Al2O3 in No. 194 / HSE / calculated smallest direct gap 6.254 eV; vs measured: Al2O3 (hR10, R-3c): band gap = 8.7 eV (ceramic, >99% purity)
BSe in No. 164, using the BS cell parameters / r2SCAN+rVV10 / calculated smallest direct gap 3.679 eV
double perovskite Ba2YSbO6 in Fm-3m / LDA / calculated smallest direct gap 4.309 eV
LiNOTi in No. 187 / GGA-PBEsol / calculated smallest direct gap 0.660 eV
HfO10Ta2W in No. 99, +1.8% [110]/[001] shear strain / WC / calculated smallest direct gap 1.983 eV
LiYTe2 in R-3m / HSE / calculated smallest direct gap 2.921 eV / hole mass (harmonic mean over directions) 0.509 m_e
CaMgSe2 in No. 123, biaxially strained by -1.5% in the (100) plane, cell otherwise fixed / GGA-PBEsol / calculated smallest direct gap 1.468 eV
columbite O2Ti, +1.8% [001]/[100] shear strain / HISS / calculated smallest direct gap 5.015 eV; vs measured: unstrained O2Ti (anatase, I41/amd): smallest direct gap = 3.5 eV
MgN2Zr in No. 166, at p = 5 GPa / r²SCAN / calculated smallest direct gap 2.443 eV
AgGaSeTe in No. 9 / WC / calculated smallest direct gap 0.210 eV
AlO3Sc in No. 11 / r²SCAN / calculated smallest direct gap 5.580 eV
NaBiHf2O6 in Imm2, +2% uniaxial strain along [001], other dimensions held / GW (G0W0@r2SCAN) / calculated smallest direct gap 4.942 eV
Ag2Ga2S3Te in C2, +1.5% biaxial strain in the (010) plane, other dimensions held / revPBE0 / calculated smallest direct gap 2.547 eV / energy relative to the unstrained cell 3.698 meV/atom / mean in-plane stress, positive in tension 1.564 GPa
Sb3ScSe4Te2 in No. 6 / HSE06+D3(BJ) / calculated smallest direct gap 1.005 eV / hole mass (harmonic mean over directions) 0.188 m_e
C5N4 in No. 161, at p = 2 GPa / LC-ωPBE / calculated smallest direct gap 13.21 eV
CdHgS4Zn2 in No. 160 / mTASK / calculated smallest direct gap 2.013 eV
Cd2HgMg2Te5 in No. 160, (0001)-plane biaxial strain: -2.4% / HSEsol+SOC / calculated smallest direct gap 1.051 eV / energy relative to the unstrained cell 9.268 meV/atom / mean in-plane stress, positive in tension -1.874 GPa
As3Ga4In3P4 in No. 160 / AK13 / calculated smallest direct gap 0.980 eV
BrH2La in No. 166, at p = 4.5 GPa / HSE06+D3 / calculated smallest direct gap 3.638 eV
Pt2S2Se4Ti in No. 156 / r2SCAN+D3(BJ)-ATM (remark: doubtful: the gap is so narrow that the bands may be crossed or inverted) / calculated smallest direct gap 0.144 eV
Al4GaN3P2 in No. 5 / HISS+SOC / calculated smallest direct gap 2.985 eV
I2O2Pb2Sr in No. 12, biaxially strained by +3% in the (001) plane, cell otherwise fixed / EV93 / calculated smallest direct gap 2.901 eV
Mg4O5Zn in No. 160 / HSE / calculated smallest direct gap 3.850 eV
Ga4O8Si in No. 12, (001)-plane biaxial strain: +1.5% / HSE / calculated smallest direct gap 4.389 eV